* 4H-SiC: GGA-PBEsol Hill-averaged shear modulus G<sub>H</sub> 186.0 GPa, Young's modulus E in the Hill approximation 436.1 GPa, C11 496.9 GPa, C12 113.5 GPa, C13 57.29 GPa; vs experiment: Young's modulus = 480 GPa (4H, single crystal, 298 K, p-type layer, doubly-clamped beams, resonant beam frequency), C11 = 502 GPa (hexagonal (4H, 6H), single crystal, one value given for both 4H and 6H), C12 = 95 GPa (hexagonal (4H, 6H), single crystal, one value given for both 4H and 6H), C13 = 52 GPa (4H, 300 K); SiC (phase not stated): shear modulus = 181 GPa (sublimed, 3.157 g/cm3)
* Sr3SnS4 (space group Pm-3m): TASK electron effective mass m* 0.14 m0
* Sn<sub>2</sub>RuZr<sub>4</sub>Hf<sub>2</sub> (space group #38): MACE-MPA-0 (machine-learned potential) (remark: doubtful: it relaxed to a cell whose proportions differ from the given one's by over 8%) Hill-averaged shear modulus G<sub>H</sub> 45.90 GPa, Young's modulus E in the Hill approximation 120.9 GPa, Poisson's ratio (Voigt–Reuss–Hill average) 0.317, longitudinal sound speed in the polycrystalline material 4.328 km/s, polycrystalline shear wave velocity 2.242 km/s, Debye characteristic temperature from elastic data 269.0 K
* Ti3Cu4SiGe (space group P-62m): r²SCAN mean density of states in a window of roughly ±0.4 eV centred on E<sub>F</sub> 0.489 states/eV per atom, energy relative to the P-6 ordering 1.202 meV per atom
* Cu<sub>2</sub>AgScF<sub>8</sub> (space group #82), +2.4% isotropic strain within the (001) plane: GGA-PBEsol total magnetic moment per atom 0.17 μB per atom
* AlCuCoTi (space group #216): GGA-PBEsol frequency of the lowest Γ-point optical mode (negative values denote imaginary frequencies) 128.1 cm-1
* Al<sub>3</sub>PtNi<sub>4</sub> (space group #123): LAK (remark: doubtful: it includes the strain energy of another functional's geometry) ΔE<sub>f</sub> -0.54 eV atom⁻¹
* CdSiP<sub>2</sub> chalcopyrite, -0.8% [110] uniaxial strain: HSE06 computed minimum direct band gap 2.051 eV, hole eff. mass (directional harmonic avg.) 0.304 m0, E(ε) − E(0) 0.471 meV per atom, longitudinal stress in uniaxial tension (+) or compression (−) -0.891 GPa; vs experiment: unstrained CdSiP2 (chalcopyrite, I-42d): smallest direct gap = 2.71 eV (90 K, thermoreflectance), hole mass = 0.7 m_e
* TiMnF<sub>6</sub> (space group #148): HSE06 volume per atom 15.7 Å³ per atom
* Cr2InC (space group R3m): MACE-MPA-0 (machine-learned potential) volume per atom 12.7 Å³ per atom
* Zn<sub>5</sub>PbS<sub>5</sub>Se (space group #156): PET-OMAD-S (machine-learned potential) (remark: without LO-TO splitting) maximum zone-center phonon frequency (no LO-TO splitting) 343 cm-1
* ZnMg3CsPAs2 (space group Pmm2, orthorhombic), (010) biaxial strain, ε_∥ = -1.5%, ε_⊥ = 0: r²SCAN+rVV10 E<sub>onset</sub> (α = 10 μm⁻¹) 2.743 eV, reflectivity at 589 nm 27.48 %, RI at 589 nm 3.197, extinction coefficient at 589 nm 0.136, RI at 193 nm 1.211, extinction coefficient at 193 nm 2.131
* TeAsBr (space group #156): HSE06+D3 volume per atom 28.4 Å³ per atom
* Au<sub>6</sub>PtAg (space group #139), +1.5% isotropic strain within the (110) plane: r²SCAN unit cell dimension a 4.139 Å, c 16.20 Å, D<sub>calc</sub> 17.78 g/cm³, mean nearest-neighbour (NN) spacing 2.867 Å, minimum first-shell distance around Ag 2.865 Å, longest Ag–neighbour distance in the first coordination sphere 2.982 Å
* PbGe<sub>4</sub>S<sub>2</sub>Te<sub>3</sub> (space group #8): HSE06 (remark: doubtful) computed energy gap 0.55 eV
* MoPt2 (space group Immm): HSE06 computed energy gap 0.00 eV